Calculated properties

According to DFT-r2SCAN, ZrTiCoIr (#216) has a volume per atom of 15.8 Å^3/atom.